DFT results

Crystal & System & Functional & Average bond length of Zr in the domain interior [Å] & lav(Zr), domain wall [Å] & Average Zr bond length at the saddle point of domain-wall motion [Å] \\
\hline
(100)-oriented 180° domain boundary in polar orthorhombic ZrO2, space group Pca2_1 & half-cell-shifted polar layers with the tetragonal pattern kept, -2% in-plane biaxial strain, plane ⊥ polar axis & r2SCAN+rVV10 & 2.143 & 2.203 & 2.187 \\